First-principles data

Au4In2Bi3 (space group C2/m, no. 12) by r²SCAN+rVV10 -> DOS at E_F 0.42 per eV per atom
Ni3Fe2Sb(PO4)6 (space group R3, no. 146) by r²SCAN+U -> DOS at E_F 0.18 per eV per atom
Cu2ZrGe (space group Cmcm, no. 63) by r2SCAN -> DOS at E_F 0.33 per eV per atom
Sr2IrAuAl4 (space group Amm2) by r2SCAN -> DOS at E_F 0.44 per eV per atom
Ti4VIn3 (space group P4/mmm, no. 123) by r2SCAN -> DOS at E_F 0.65 per eV per atom
Sc6AlSb2 (space group P-62m) by r2SCAN -> DOS at E_F 0.65 per eV per atom
HoNi2Ge2 (space group I4/mmm, no. 139) by r2SCAN -> DOS at E_F 0.60 per eV per atom
AuSiTe (space group Pnma, no. 62) by r²SCAN+rVV10 -> DOS at E_F 0.19 per eV per atom
NbZnGaAl (space group I-4m2) by r2SCAN -> DOS at E_F 0.34 per eV per atom
La6CuAl (space group I4/mmm, no. 139) by r2SCAN -> DOS at E_F 1.01 per eV per atom
ZrTaAg (space group P4/nmm, no. 129) by r2SCAN -> DOS at E_F 0.86 per eV per atom
BaPd2PtGa4 (space group R-3m, no. 166) by r2SCAN -> DOS at E_F 0.32 per eV per atom
ThCr2Si2-type PuCo2Si2 by r2SCAN -> DOS at E_F 0.28 per eV per atom
RhPtCu2 (space group C2/m, no. 12) by r2SCAN -> DOS at E_F 0.88 per eV per atom
ZrTi6Pb4 (space group R-3m, no. 166) by r2SCAN -> DOS at E_F 0.56 per eV per atom
La6Ag5In (space group Cmmm, no. 65) by r2SCAN -> DOS at E_F 0.79 per eV per atom
CaNiCuAs2 (space group I-4m2, no. 119) by r2SCAN -> DOS at E_F 0.29 per eV per atom
Sr8Mg2Ga (space group C2/m, no. 12) by r2SCAN -> DOS at E_F 0.68 per eV per atom
Li4AuTl3 (space group P4/mmm, no. 123) by r2SCAN -> DOS at E_F 0.31 per eV per atom
Nb4B3C2 (space group Cmcm, no. 63) by r2SCAN -> DOS at E_F 0.18 per eV per atom
La2PtCuGe2 (space group P-6m2, no. 187) by r2SCAN -> DOS at E_F 0.47 per eV per atom
Ba7Ca5 (space group C2/m, no. 12) by r2SCAN -> DOS at E_F 0.85 per eV per atom
Ca2Cu3Zn2 (space group C2/m) by r2SCAN -> DOS at E_F 0.43 per eV per atom
BaN (space group C2/m) by r²SCAN+rVV10 -> DOS at E_F 0.68 per eV per atom